Crystal & Symmetry & Case & Theory & Result \\
\hline
YNi4Si & Cmmm & - & r²SCAN & Y RMS displacement per axis at 0 K 0.038 Å; Ni RMS displacement per axis at 0 K 0.041 Å; Si RMS displacement per axis at 0 K 0.047 Å \\
Zn2VO3(PO4) & Cm & valence-band holes & r²SCAN + spin-orbit coupling & thermopower S with 1e+18 carriers/cm³ at 600 K 678 μV/K; thermopower S with 1e+19 carriers/cm³ at 600 K 480 μV/K; thermopower S with 1e+20 carriers/cm³ at 600 K 285 μV/K; thermopower S with 1e+21 carriers/cm³ at 600 K 117 μV/K \\